Calculated properties

crystal & space group & system & functional & density of electronic states g(E) within roughly 0.2 eV on either side of the Fermi level [states/eV per atom] \\
\hline
intermetallic CaCuZnAl(11-20) slab & R3m & 6.4 Å thin film & r²SCAN & 0.513 \\